Calculated properties

According to HSE06, Ga-site Ir (IrGa) in monoclinic gallia (charge +1, spin 1/2, on the Ga site with 6 O at a mean 2.00 Å, about Cs symmetry, nucleus: O with 2 Ga at 1.88 Å and 1 Ir at 1.95 Å, 1.95 Å from the atom with the most spin) has an isotropic hyperfine parameter a for ¹⁷O of -14.9 MHz, an anisotropic ¹⁷O hyperfine coupling constant b (A∥ = a + 2b) of -22.1 MHz, an e²qQ/h for ¹⁷O of 5.22 MHz, a nuclear quadrupole coupling asymmetry η of 0.73, an atomic spin population (Voronoi partitioning) of 0.129 electrons and a spin-up minus spin-down s occupation in the atom's PAW sphere of 0.003 electrons.
At the r2SCAN on HSE06 geometries level, the Ga-O pair (Ga$_{In}$–O$_{i}$) in cubic indium sesquioxide (charge +1, spin 1/2, on the In site with 6 O at a mean 2.19 Å, about C1 symmetry, nucleus: O with 1 O at 1.32 Å and 2 In at 2.23 Å, 1.32 Å from the atom with the most spin) shows an e²qQ/h for ¹⁷O of -14.5 MHz and an atomic spin population (Voronoi partitioning) of 0.344 electrons.
At the r2SCAN+rVV10 level, MoCl5 adsorbed on GaN(0001), with NH2 on three in four of the top Ga atoms and NH3 on the rest (coverage 0.95 per nm², intact) (remark: not checked against measurements; the gap nearly closes, so it's sensitive to the cell and method; the slab has an unscreened polarization field) shows a ΔE$_{ads}$ (negative means binding) of -0.65 eV.
According to r2SCAN molecular dynamics, one impact of a neutral 5 eV H atom on bare MgO(100) (incident along the normal, on a line that passes 1.09 Å from O at the top and 1.11 Å from Mg at the top, slab at 0 K, depths below the host's highest atom, negative above it) (remark: one trajectory, not a mean) has a depth of the projectile at t = 0.3 fs of -3.11 Å, a depth of the projectile at t = 2.3 fs of -2.48 Å, a depth of the projectile at t = 4.3 fs of -1.85 Å, a depth of the projectile at t = 6.3 fs of -1.22 Å, a depth of the projectile at t = 8.6 fs of -0.61 Å and a depth of the projectile at t = 11.4 fs of -0.12 Å.
According to PBEsol, perovskite CaTiO3 with 1 La for Ca and 1 Na for Ca in 8 formula units (lowest arrangement found, stress-free, space group Pm, pseudocubic axes a ≤ b ≤ c, single domain at 0 K and fixed strain) (remark: the same calculation in r2SCAN+rVV10 missed its lab check; the perovskite cell's tilts and polarity may come from its cation order; the cell is polar, so this may be a frozen ferroelectric's response; r2SCAN+rVV10 overestimates undoped CaTiO3's permittivity) has a smallest principal static dielectric constant ε$_{s}$,min of 76.0, an intermediate principal static dielectric constant of 172 and a static dielectric constant ε$_{s}$ (largest principal component) of 355.
According to HSE06, the C-Zn pair (CAl–ZnAl) in α-aluminium oxide (spin-3/2 center with charge +3 and roughly C3 symmetry) (remark: a state with opposed spins is lower; the ground state is unsure) has a total net spin on aluminum atoms of -0.04 electrons, a total net spin on carbon atoms of 0.00 electrons, a total net spin on oxygen atoms of 3.04 electrons and a total net spin on zinc atoms of 0.00 electrons.
At the r2SCAN+rVV10 level, Mg/Nb co-doped tetragonal HfO$_{2}$ (P42/nmc) with 6.25% Mg and 12.5% Nb on the cation sites (fully relaxed Hf$_{26}$Nb$_{4}$Mg$_{2}$O$_{64}$ supercell, one special quasi-random structure) (remark: the tetragonal cell is distorted, and is tetragonal only on average) shows an effective number of nearest neighbors of Nb of 5.6, an average bond length l$_{av}$ of Nb of 1.992 Å, an effective number of nearest neighbors of Hf of 6.5, an average bond length l$_{av}$ of Hf of 2.127 Å, an effective number of nearest neighbors of Mg of 4.9 and an average bond length l$_{av}$ of Mg of 2.057 Å.
At the r2SCAN level, tetragonal (P42/nmc) ZrO2 with Na on 6.25% of the cation sites and compensating vacancies on 4.69% of the O sites (stress-free, one quasi-random Zr30Na2O61 cell) (remark: not checked against measurements; the tetragonal cell is distorted, and is tetragonal only on average) shows a tr(ε$_{∞}$)/3 of 4.87.
At the transition-state theory on rev-vdW-DF2//r2SCAN+rVV10 level, the reaction Al(CH3)2* → AlCH3* + CH3* (decomposition of an adsorbed fragment; the group's CH3 moves to a surface In atom that is three or more bonds from its site, and its Al atom bonds to a surface N atom that is two bonds from its site) at two bonded surface atoms (In-H and N-Al(CH3)2) on otherwise bare InN(10$\bar{1}$0) (periodic surface cell, 1.61 nm²) (remark: r2SCAN+rVV10 missed its lab check on barriers) shows a log10[k(400 °C)/s⁻¹], starting from an intermediate of 11.4, a log10[k(550 °C)/s⁻¹], starting from an intermediate of 11.6 and a log10[k(700 °C)/s⁻¹], starting from an intermediate of 11.7.
At the transition-state theory with Eckart tunneling on r2SCAN-D4//ωB97X-D3(BJ) level, the gas-phase reaction SiHCl(NH$_{2}$)$_{2}$ + NH$_{3}$ → SiH(NH$_{2}$)$_{3}$ + HCl (remark: the same calculation in ωB97M-V missed its lab check on rates) shows a common logarithm of the high-pressure limiting rate coefficient in cm³ molecule⁻¹ s⁻¹ at 100 °C of -17.5, a common logarithm of the high-pressure limiting rate coefficient in cm³ molecule⁻¹ s⁻¹ at 200 °C of -16.9, a common logarithm of the high-pressure limiting rate coefficient in cm³ molecule⁻¹ s⁻¹ at 300 °C of -16.4 and a common logarithm of the high-pressure limiting rate coefficient in cm³ molecule⁻¹ s⁻¹ at 400 °C of -16.1.
According to one-shot HSE06 on r2SCAN+rVV10 orbitals and geometries, a freestanding (011)-oriented ZrO$_{2}$ thin film 8 cation layers thick, cut from the ferroelectric orthorhombic Pca2_1 phase (polar along c, added NH$_{2}$⁻/H⁺ ion pairs at 1 per 38 Å² cell, anion on the positive face and cation on the negative) (remark: not checked against measurements; the bare film is only metastable) has a reaction energy relative to the bare film per pair of charges added to the surfaces, with uptake of NH$_{3}$ (negative if favorable) of -1.773 eV.
At the DD-r2SCAN level, C on O's site next to W on Hf's site in HfZrO4 (Pc) (an ordered alloy, in its lowest form at each charge) (remark: not checked against measurements) shows a relaxation volume (charge state -2, electron reservoir at the VBM) of 7.6 Å³, a charge-state -2 relaxation volume, Fermi level pinned to the conduction band edge of 3.3 Å³, a dΔE_f/dε for (001) in-plane biaxial strain (positive in tension), q = -2, ε$_{F}$ = 0 at the VBM of -129 meV/% and a strain derivative of the defect formation energy under uniaxial tension along [100], charge state -2, Fermi level at the VBM of -7 meV/%.
According to TASK, O_i point defect near the interface of a-HfO$_{2}$ on a-In$_{3}$GaZn$_{2}$O$_{8}$ (site 0.5 Å deep on the a-In$_{3}$GaZn$_{2}$O$_{8}$ side of interface 2, coordination 1 Hf + 1 O + 2 Zn for q = 0, 2 Hf + 1 Zn for q = -2) (remark: one site in one model; the glass itself may hold the carrier; includes a wider rearrangement of the stack; the defect moves or rebonds away from this site; the same calculation in HSE06 missed its lab check) has a Fermi level above the amorphous In$_{3}$GaZn$_{2}$O$_{8}$ VBM at which charge states 0 and -2 have equal formation energy of 0.66 eV.
At the PBEsol on HSE06 geometries level, Hf-site Ti (TiHf) in o-hafnium dioxide (Pca2$_{1}$) (charge +2, spin 1, about C1 symmetry, nucleus: Hf with 7 O at 2.02 to 2.28 Å, 2.28 Å from the atom with the most spin) (remark: hardly checked against measurements for such a metal; a lower, rearranged state exists; the electron may be partly the host's own; the isotropic part lacks core polarization) shows a ¹⁷⁷Hf Fermi contact hyperfine interaction of -5.80 MHz and a dipolar ¹⁷⁷Hf hyperfine coupling constant T (A∥ = a$_{iso}$ + 2T) of -0.17 MHz.
According to DD-RSH-CAM, O-site C (CO) in Dy$_{2}$O$_{3}$ (dysprosium(III) oxide) (Ia$\bar{3}$) (remark: a further charge may be stable) has a max. stable charge state q of 6 e.
At the rev-vdW-DF2 level, the reaction H2O* → OH* + H* on Mo(321) precovered with 6.3 I per nm² (1.11 nm² cell) (remark: this method missed its lab check on clean surfaces' barriers) shows a barrier height from the adsorbed reactant to the transition state of 0.43 eV, a reverse barrier referenced to the products adsorbed separately of 1.61 eV and a transition-state destabilisation relative to the clean surface, both energies referenced to the gas (positive = less stable) of 0.32 eV.
According to RPBE//rev-vdW-DF2, the reaction Ru(C6H6)(chd)* → Ru(C6H6)* + chd* on Ru(10-15) precovered with 5.9 CO per nm² (1.69 nm² cell, chd: 1,3-cyclohexadiene) (remark: an adsorbate's ring lies on the surface, and has nearly left its metal; the barrier may be too high, as the path starts above the reactants' lowest state; DFT didn't follow the whole path) has a barrier height from the adsorbed reactant to the transition state of 2.36 eV.
According to PBE0-D3(BJ)/SMD//B3LYP-D4, the aqueous cleavage of the Ga-O bond of Ga(OH)2(H2O)-OSi(OH)3 (a cluster model of a silicate of Ga) by F⁻ (3 further explicit waters, etchant at 1 mol/L, an alternative to the lowest path found, a path on which the metal first binds the new group) (remark: this method missed its lab check; the metal has fewer neighbors than in many solids, so may react far more easily than its film; the metal may hold too few waters; ωB97M-V's barriers on metals are below measured ones; forms with a further bridge, which can be much lower, were left out) has a Gibbs energy of activation at 25 °C taken as the largest increase from the reactants or any preceding minimum of 54.4 kJ mol⁻¹.
At the PBEsol level, an interstitial Zn atom (Zn$_{i}$) in zinc-blende boron nitride (neutral charge state) (remark: from a small supercell, whose images affect the defect strongly) shows a nearest-neighbor Zn–N distance of 1.79 Å, a bond-stretching force constant k between Zn and its nearest N neighbor of 21.9 eV/Å², a d(Zn–N) for the 2nd closest N atom of 1.79 Å, a k$_{stretch}$(Zn–N) for the 2nd closest N atom to Zn of 20.4 eV/Å², a 3rd shortest Zn–N interatomic distance of 1.82 Å and a Zn–N stretching force constant for the 3rd nearest N atom of 18.4 eV/Å².
According to r2SCAN+rVV10, a short-circuited metal/ferroelectric/metal stack of wurtzite Al$_{0.67}$Sc$_{0.33}$N (0001) on Pt(111), topped by W(110) (8 cation planes thick, ordered alloy with zigzag chains of the rarer cation, fcc Pt and bcc W strained to fit the film, abrupt single-domain model, at the bottom electrode) (remark: this method missed its lab check; an electrode reconstructed; includes any change in the interface's bonding) has an electron barrier change ΔΦ$_{n}$ upon polarization switching (away from the electrode minus toward it) of -0.42 eV and an eff. screening length of -0.017 Å.
At the PBEsol level, a periodically ordered alloy containing 1 B_In per 8 In lattice sites in InP (indium monophosphide) (F$\bar{4}$3m) (In$_{7}$BP$_{8}$ (F$\bar{4}$3m), uncharged cell, pure shear stress on (111) along [11$\bar{2}$], other stresses zero) shows a true shear stress at a shear strain of 1.4% of 0.38 GPa, a true shear stress at a shear strain of 3.5% of 0.90 GPa, a true shear stress at a shear strain of 7% of 1.66 GPa, a true shear stress at a shear strain of 10.5% of 2.30 GPa, a true shear stress at a shear strain of 14% of 2.79 GPa and a true shear stress at a shear strain of 17.5% of 3.17 GPa.
According to harmonic transition-state theory on rev-vdW-DF2, CH$_{3}$CH(CH$_{3}$)OH* → CH$_{3}$CH(CH$_{3}$)O* + H* on Rh(111) at a MeCp precoverage of 1.9 nm⁻² (cell cross-section 1.57 nm^2) (remark: this method missed its lab check on clean surfaces' barriers; may be too fast, as any rise to the separated fragments isn't counted) has a log10(k$_{1}$/s⁻¹), forward step, T = 200 °C of 8.0, a log10(k$_{1}$/s⁻¹), forward step, T = 300 °C of 8.8 and a log10(k$_{1}$/s⁻¹), forward step, T = 400 °C of 9.3.
According to optB88-vdW, WS$_{2}$ (tungsten(IV) sulfide) (P6$_{3}$/mmc) (2H polytype, [2$\bar{1}$$\bar{1}$0] uniaxial tension, all other stress components zero) (remark: the structure may change to another form before the highest stress) has a true stress in tension at 22.5% strain of 19.4 GPa, a true stress in tension at 25% strain of 19.1 GPa and a true stress in tension at 27.5% strain of 17.4 GPa.
According to rev-vdW-DF2, SiI$_{3}$N(CH$_{3}$)$_{2}$* on Si/Ti-terminated Ti$_{5}$Si$_{3}$(0001) (remark: the program warned about an electronic state) has a shortest interfacial N–Ti bond, adsorbate N to surface Ti of 2.42 Å, a shortest interfacial I–Ti bond, adsorbate I to surface Ti of 2.85 Å, a length of the C–N bond in the adsorbed state of 1.50 Å, a length of the N–Si bond in the adsorbed state of 1.81 Å and a d$_{max}$(Si-I) within the adsorbate of 2.51 Å.
At the optB88-vdW//rev-vdW-DF2 level, CH$_{3}$NC(CH$_{3}$)O* + O* → CH$_{3}$C(O)NCH$_{2}$* + OH* on Co(0001) (remark: the same calculation in rev-vdW-DF2 missed its lab check) shows a transition-state energy relative to the separately adsorbed reactants of 1.36 eV.
According to r2SCAN, an O atom (bonded to 2 In and 2 Zn; 2.77 Å from the defect) at two interstitial H from a split H2 (charge 0; as one H on metal and a hydroxyl; the metals nearest to either H are Zn at 1.8 Å, In at 2.0 Å, Zn at 2.5 Å, In at 2.6 Å and In at 2.6 Å) in a-In-Zn-O (cation ratio In:Zn = 2:1) (remark: such values missed their lab check; a learned potential made the glass) has a ¹⁷O QCC (C_Q) of -3.77 MHz and an asymmetry parameter of the nuclear quadrupole interaction of 0.50.
According to HSE06, Si-site Pd (PdSi) in beta-trisilicon tetranitride (charge 0, spin 1, about C1 symmetry, nucleus: Si with 4 N at 1.68 to 1.74 Å, 3.07 Å from the atom with the most spin) (remark: the ground state is unsure; the isotropic part lacks core polarization) has a ²⁹Si isotropic hyperfine coupling constant of 2.62 MHz and a ²⁹Si anisotropic HFCC A$_{aniso}$ (A∥ = A$_{iso}$ + 2A_aniso) of -0.54 MHz.
According to r2SCAN+rVV10, monolayer In$_{2}$Se$_{2}$Te in the α-In$_{2}$Se$_{3}$ structure with atomic sequence Se–In–Te–In–Se from bottom to top (in a form with sixfold metals and the middle anion off-centre, on its own relaxed lattice) (remark: not checked against measurements) has a ΔE relative to the polar phase of -66.59 meV per 5-atom cell.
At the HSE06 on r2SCAN geometries level, an O atom (neighbours Ga at 1.82 Å (which has 3 O), Ga at 1.83 Å (4 O), Zn at 2.08 Å (5 O); 3.19 Å from the defect) at an O vacancy holding one H (charge 0; as H on metal; the missing O was bonded to 1 Ga and 2 Zn; nearest metals Zn at 1.6 Å, Zn at 2.0 Å, Ga at 2.3 Å, In at 3.1 Å and Ga at 3.4 Å) in amorphous 5:1:3 indium-gallium-zinc oxide (remark: not checked against measurements; a learned potential made the glass; it may ionize in a larger cell; this form is never the stable one in HSE06) shows a one-third of the trace of the ¹⁷O hyperfine tensor of -57.3 MHz, a ¹⁷O hyperfine tensor eigenvalue closest to zero of -48.4 MHz, an intermediate-magnitude principal value of the ¹⁷O hyperfine tensor of -49.0 MHz and a principal value of A(¹⁷O) with the largest magnitude of -74.4 MHz.
At the HSE06 level, an interstitial W atom (W$_{i}$) in zinc-blende gallium monoarsenide (charge +1, spin 1/2, about C3v symmetry, nucleus: Ga with 4 As at 2.40 to 2.59 Å and 1 W at 2.58 Å, 2.58 Å from the atom with the most spin, mean of 3 alike) shows an atomic spin population (Voronoi partitioning) of 0.005 electrons, a spin-up minus spin-down s occupation in the atom's PAW sphere of -0.003 electrons, a PAW-sphere p spin population of the atom of -0.006 electrons and a N$_{d}$↑ − N$_{d}$↓ in the atom's PAW sphere of 0.006 electrons.
At the LAK on r2SCAN geometries level, β-phase Ga$_{2}$O$_{3}$ (C2/m) at a doping level of 3.2×10²¹ cm⁻³ (Ta substituting for 8.33% of the Ga atoms) (neutral impurity under periodic boundary conditions, site surrounded by 6 O, site-symmetry group m (C$_{s}$), cell held at the undoped r2SCAN lattice, without spin-orbit coupling) (remark: not checked against measurements; dopant states pin the Fermi level, so the carrier count is an estimate) shows an average energy of the spin-minority Ta d-derived level within the conduction band, referenced to the valence-band maximum of 6.17 eV, a lowest energy of the minority-spin Ta d-like level lying in the conduction band, measured from the valence-band maximum of 5.79 eV, a top of the spin-minority Ta d states lying in the conduction band relative to the valence band maximum of 6.67 eV, a filling fraction of the minority-spin Ta d level resonant with the conduction band of 0.0 % and a localisation on Ta of the minority-spin Ta d level resonant in the conduction band of 64 %.
According to r2SCAN, a Zn atom (bonded to 4 O; to 5 O without the defect; 2.26 Å from the defect) at an O vacancy with one H 6.0 Å away (charge -1; as H on metal; the missing O was bonded to 1 In and 2 Ga; the metals nearest to the vacant site are In at 2.0 Å, Zn at 2.3 Å, Ga at 2.5 Å, Ga at 3.0 Å and In at 3.1 Å) in amorphous 2:3:1 indium-gallium-zinc oxide (remark: not checked against measurements; a learned potential made the glass; it may ionize in a larger cell; metals trap two of the electrons, and in HSE06 such forms are almost never as stable as charge +1; without the cell's charged background, about 0.2 eV higher per unit of positive charge; with the core hole its sign may differ) has an initial-state Zn 1s core-level shift (CLS) from the mean Zn binding energy in the defect-free film of -0.32 eV and an initial-state Zn 1s core-level shift (CLS) from the same atom's binding energy in the pristine structure of 0.28 eV.